Within ωB97M-V//ωB97X-D3(BJ), the gas-phase dipolar dissociation e⁻ + CdCl → Cd⁺ + Cl⁻ + e⁻ (remark: not checked against measurements) is found to have a 0 K thermochemical threshold energy of 7.21 eV.

Within LAK on r2SCAN geometries, an O atom (bonded to 3 In; 3.25 Å from the defect) at interstitial H (charge +1; as a hydroxyl; nearest metals Zn at 2.4 Å, Zn at 2.4 Å, In at 2.6 Å, Zn at 2.7 Å and In at 2.9 Å) in amorphous InGaZnO4 (cooled at 3 K/ps) (remark: such values missed their lab check; a learned potential made the glass) is found to have a ¹⁷O quadrupolar coupling constant C_Q of 4.32 MHz.